* amorphous In-Ga oxide (In:Ga = 1:5), O atom (bonded to 2 In and 1 Ga; 3.44 Å from the defect) at an O vacancy holding one H (charge -1; as H on metal; the missing O was bonded to 1 In and 2 Ga; nearest metals Ga at 1.7 Å, In at 1.8 Å, Ga at 2.2 Å, Ga at 3.2 Å and Ga at 3.3 Å): LAK on r²SCAN geometries (remark: such values missed their lab check; a learned potential made the glass; metals trap two of the electrons, and in HSE06 such forms are almost never as stable as charge +1; the sign means little, as η is near 1) ¹⁷O quadrupole coupling constant (C_Q) 3.81 MHz
* amorphous InGaZnO_x (In/Ga/Zn molar ratio 1/1/2), O atom (bonded to 1 In and 3 Zn at 1.90 to 2.17 Å), defect-free, melt-quenched sample 8: r²SCAN with semicore states (remark: such values missed their lab check; a learned potential made the glass) ¹⁷O quadrupole coupling constant (C_Q) -0.79 MHz
* amorphous Ga-Zn mixed oxide with a molar Ga-to-Zn ratio of 2:1, O atom (bonded to 3 Ga; 2.96 Å from the defect) at interstitial H (charge +1; as a hydroxyl; nearest metals Zn at 2.4 Å, Ga at 2.4 Å, Ga at 2.6 Å, Zn at 2.6 Å and Ga at 2.8 Å): r2SCAN (remark: such values missed their lab check; a learned potential made the glass; includes a lasting rearrangement of the glass; the sign means little, as η is near 1) ¹⁷O quadrupole coupling constant (C_Q) 5.45 MHz, asymmetry parameter η of the electric field gradient tensor 0.94
* amorphous In-Zn mixed oxide with a molar In-to-Zn ratio of 1:2, O atom (bonded to 1 In and 3 Zn; 3.08 Å from the defect) at an O vacancy with one H 3.9 Å away (charge -1; as H on metal; the missing O was bonded to 1 In and 3 Zn; the metals nearest to the vacant site are In at 1.7 Å, Zn at 1.8 Å, In at 2.4 Å, In at 2.5 Å and Zn at 3.2 Å): LAK on r²SCAN geometries (remark: such values missed their lab check; a learned potential made the glass; it may ionize in a larger cell; metals trap two of the electrons, and in HSE06 such forms are almost never as stable as charge +1; includes a lasting rearrangement of the glass) ¹⁷O quadrupole coupling constant (C_Q) 2.19 MHz
* amorphous Ga-Zn mixed oxide with a molar Ga-to-Zn ratio of 1:5, O atom (bonded to 4 Zn; 3.14 Å from the defect) at an O vacancy holding two H (charge 0; as two H on metals; the missing O was bonded to 1 Ga and 3 Zn; nearest metals Ga at 1.8 Å, Zn at 2.0 Å, Zn at 2.7 Å, Zn at 2.8 Å and Zn at 3.1 Å): LAK on r²SCAN geometries (remark: such values missed their lab check; a learned potential made the glass) ¹⁷O quadrupole coupling constant (C_Q) 1.45 MHz
* amorphous-phase Ga₂O₃, O atom (bonded to 3 Ga at 1.85 to 2.21 Å), defect-free, melt-quenched sample 5: r²SCAN with semicore states (remark: such values missed their lab check; a learned potential made the glass) ¹⁷O quadrupole coupling constant (C_Q) 6.82 MHz
* amorphous InGaZnO_x (In/Ga/Zn molar ratio 2/3/1), O atom (bonded to 2 Ga and 2 Zn; 3.46 Å from the defect) at an O vacancy with one H 3.9 Å away (charge -1; as H on metal; the missing O was bonded to 1 In, 2 Ga and 1 Zn; the metals nearest to the vacant site are Zn at 1.5 Å, Ga at 1.8 Å, Ga at 2.1 Å, Zn at 2.6 Å and In at 3.6 Å): r2SCAN (remark: such values missed their lab check; a learned potential made the glass; metals trap two of the electrons, and in HSE06 such forms are almost never as stable as charge +1) ¹⁷O quadrupole coupling constant (C_Q) -3.23 MHz, asymmetry parameter η of the electric field gradient tensor 0.41
* amorphous Ga-Zn mixed oxide with a molar Ga-to-Zn ratio of 5:1, O atom (bonded to 3 Ga; 3.68 Å from the defect) at an O vacancy (charge +2; the missing O was bonded to 3 Ga; nearest metals Ga at 2.6 Å, Ga at 2.7 Å, Ga at 2.8 Å, Ga at 3.0 Å and Ga at 3.4 Å): HSE06 on r²SCAN geometries (remark: such values missed their lab check; a learned potential made the glass) ¹⁷O quadrupole coupling constant (C_Q) -4.83 MHz